Simulation summary

Formula, Method, Remark, Energy of adsorption (negative = exothermic) [eV], "ΔE_f (vs. CH4(g), HBr(g), H2(g)) [eV]"
CH3Br adsorbed on Mo/Si-terminated tetragonal MoSi2(110), rev-vdW-DF2, this method missed its lab check, -0.84, -0.08